{"compound": "Bi4CdGa4Pt", "space_group": "C222", "system": "at 4.5 GPa", "method": "DFT (PBEsol)", "volume [Å³/atom]": 23.1}
{"compound": "O2PbSb", "space_group": "P63/mmc", "method": "DFT (PBE)", "volume [Å³/atom]": 19.5}
{"compound": "Al2InO6Y", "space_group": "P-3m1", "method": "MACE-MPA-0 (machine-learned potential)", "shear modulus (Hill average) [GPa]": 83.42, "Young's modulus (Hill average) [GPa]": 215.8, "elastic constant C11 [GPa]": 251.8, "elastic constant C12 [GPa]": 121.4, "elastic constant C13 [GPa]": 137.5, "elastic constant C33 [GPa]": 276.6}
{"compound": "BrCs2I5Si", "space_group": "I4mm", "method": "DFT (PBE)", "energy of formation [eV/atom]": -1.22}
{"compound": "Nb2O8TiW", "space_group": "Pm", "system": "+0.5% uniaxial strain along [001]", "method": "DFT (PBEsol)", "longest distance from W to its first shell of neighbours [Å]": 2.047, "mean transverse strain [%]": -0.208}
{"compound": "Pb5In3", "space_group": "P3m1", "method": "DFT (PBE)", "density of states within about 0.2 eV of the Fermi level [states/eV per atom]": 0.558}
{"compound": "ordered SnS0.5SeTe0.5", "space_group": "P3m1", "method": "r2SCAN+rVV10", "density of states within about 0.2 eV of the Fermi level [states/eV per atom]": 0.440}
{"compound": "Co2Fe", "space_group": "P-6m2", "system": "+2.4% biaxial strain in the (0001) plane", "method": "EAM (force field)", "energy relative to the unstrained cell [meV/atom]": 11.45, "mean in-plane stress, positive in tension [GPa]": 6.410}
{"compound": "ordered CdS0.25Se0.25Te0.5", "space_group": "Pm", "method": "Stillinger-Weber (force field)", "shear modulus (Hill average) [GPa]": 25.26, "Young's modulus (Hill average) [GPa]": 64.50, "Poisson's ratio (Hill average)": 0.277, "longitudinal speed of sound in a polycrystal [km/s]": 3.803, "transverse speed of sound in a polycrystal [km/s]": 2.113, "elastic Debye temperature [K]": 225.7}
{"compound": "Bi2LaO6Sc", "space_group": "R3", "method": "DFT (PBE)", "calculated band gap [eV]": 3.04}
{"compound": "Ba3HfO9Ti2", "space_group": "Amm2", "system": "-2.4% uniaxial strain along [001]", "method": "DFT (r2SCAN)", "volume [Å³/atom]": 13.4}
{"compound": "FeHgNiPb", "space_group": "P4mm", "method": "DFT (LDA)", "density of states within about 0.2 eV of the Fermi level [states/eV per atom]": 0.897, "mean Fermi velocity [10⁵ m/s]": 2.690, "spin polarisation near the Fermi level [%]": -59.96, "largest spin moment on one atom [μB]": 2.773}
{"compound": "ordered W0.5Mo0.5SeTe", "space_group": "P-6m2", "system": "-1.5% biaxial strain in the (0001) plane", "method": "optB88-vdW", "volume [Å³/atom]": 23.7}
{"compound": "ordered Ge0.5Si0.5O2", "space_group": "Cmmm", "system": "+1.5% shear strain between [010] and [100]", "method": "DFT (PBE)", "mean distance to the nearest neighbour [Å]": 1.824, "shortest distance from Si to its first shell of neighbours [Å]": 1.809, "longest distance from Si to its first shell of neighbours [Å]": 1.821}
{"compound": "Li2O6TiW", "space_group": "P4/m", "method": "DFT (PBEsol)", "elastic constant C33 [GPa]": 495.1, "elastic constant C44 [GPa]": 75.93}
{"compound": "K2BaSnO4", "space_group": "C2/m", "system": "+3.6% biaxial strain in the (100) plane", "method": "HSE06@PBE", "calculated smallest direct gap [eV]": 3.161}
{"compound": "ordered In0.5Ga0.375Al0.125N", "space_group": "P3m1", "system": "-0.5% biaxial strain in the (11-20) plane", "method": "GFN1-xTB (tight binding)", "energy relative to the unstrained cell [meV/atom]": 0.368, "mean in-plane stress, positive in tension [GPa]": -0.791}
{"compound": "BiN4O4Ta3", "space_group": "Cm", "method": "DFT (PBEsol)", "mean electron mass [m_e]": 1.29}
{"compound": "NiPdRh4S8", "space_group": "F-43m", "system": "-1.2% biaxial strain in the (001) plane", "method": "PET-OMat-S (machine-learned potential)", "energy relative to the unstrained cell [meV/atom]": 2.021, "mean in-plane stress, positive in tension [GPa]": -1.702}
{"compound": "MoSnTe4", "space_group": "P2/m", "method": "rev-vdW-DF2", "energy of formation [eV/atom]": -0.08}
{"compound": "La4O9Y2", "space_group": "R3", "system": "+1% biaxial strain in the (0001) plane, other dimensions held", "method": "DFT (PBEsol)", "calculated smallest direct gap [eV]": 3.975}
{"compound": "LuIn2GaO6", "space_group": "P-6m2", "method": "DFT (PBE)", "density [g/cm³]": 7.146, "mean distance to the nearest neighbour [Å]": 2.091, "lattice constant a [Å]": 3.508, "lattice constant c [Å]": 12.44}
{"compound": "Fe2Co6NiSi3", "space_group": "I4/mmm", "method": "DFT (PBE)", "net moment [μB/atom]": 1.02}
{"compound": "F2Sn", "space_group": "P41212", "method": "DFT (PBE)", "static permittivity": 14.2}